Computed values

According to GGA-PBEsol, a lead atom occupying an aluminum lattice site in HfFePdAl [I-4m2, No. 119] (1 of 8 replaced) has a density of states within about 0.4 eV of the Fermi energy of 0.574 states/eV per atom, a net spin magnetization integrated over the cell of 0.000 Bohr magnetons and a maximum local spin moment of 1.415 Bohr magnetons. According to GGA-PBEsol, a sulfur atom occupying a chlorine lattice site in La2CN3Cl [Cmmm, No. 65] (1 of 4 replaced) (remark: doubtful) has a net spin magnetization integrated over the cell of 0.154 Bohr magnetons and a maximum local spin moment of 0.027 Bohr magnetons. According to HSE, the (100) SrMgZn surface [P4/nmm, No. 129] (9.0 Å thick film) (remark: doubtful) has a density of states within about 0.2 eV of the Fermi energy of 0.653 states/eV per atom. According to r2SCAN-L, the (100) Mg7Zn2Al2 surface [C2/m, No. 12] (10.6 Å thick film) has a work function Φ of 3.73 eV. According to r²SCAN, neutral antisite yttrium on the ruthenium sublattice in KYRuH6 [F-43m, No. 216] (simulation box of 72 atoms) (remark: doubtful: two programs disagree under PBEsol) has a maximum local spin moment of 0.149 Bohr magnetons. At the r²SCAN level, a nickel atom occupying a silicon lattice site in TiSi2 [P3212, No. 153] (1 of 18 replaced) shows a density of states within about 0.4 eV of the Fermi energy of 0.518 states/eV per atom. At the rev-vdW-DF2 level, the (001) WPd12 surface [Im-3, No. 204] (11.0 Å thick film) shows a work function Φ of 5.23 eV. According to BLYP, a tungsten atom occupying a molybdenum lattice site in Mo2RhCo [P4/mmm, No. 123] (1 of 16 replaced) has a density of states within about 0.4 eV of the Fermi energy of 0.757 states/eV per atom. At the SG4 level, the (010) surface of PtGeSb [P21/c] (12.9 Å film) (remark: doubtful: it includes the strain energy of another functional's geometry) shows a surface energy of 1.22 J m-2. According to r2SCAN+SOC, a lead atom occupying a magnesium lattice site in Mg2WRh3 [P4/mmm, No. 123] (1 of 8 replaced) has a substitution energy E_sub of 0.57 eV. According to vdW-DF, the neutral tin self-interstitial in Sn2Ge6SeTe7 [P1, No. 1] (simulation box of 32 atoms) has a calculated E_LUMO − E_HOMO of 0.000 eV. At the MACE-MPA-0 (machine-learned potential) level, neutral antisite tin on the lanthanum sublattice (next to 1 P, 2 Sn and 3 Te) in La4SnPTe2 [P2/m, No. 10] (32-atom simulation cell, with respect to the elemental phases) shows a formation energy of 2.59 eV. According to r²SCAN, a neutral Zr vacancy (7-fold site) in Zr5AlSn3 [P63/mcm] (36-atom cell, from the pure elements) has a formation energy of 2.51 eV. According to GGA-PBEsol, Fe3Pt4PdNi4 [Pm, No. 6] has a length of lattice vector a of 5.220 Å, a unit-cell parameter b of 3.754 Å and a c of 8.169 Å. At the GGA-PBEsol level, the (010) BaCu2HfSe4 surface [I222, No. 23] (11.5 Å thick film) shows an EA of 4.07 eV. At the DFT-LDA level, a chlorine atom occupying an oxygen lattice site (next to 2 Ge and 1 Ti) in TiGeO4 [Pmc21, No. 26] (1 of 16 replaced) (remark: doubtful: it includes the strain energy of another functional's geometry) shows a substitution energy E_sub of 3.59 eV.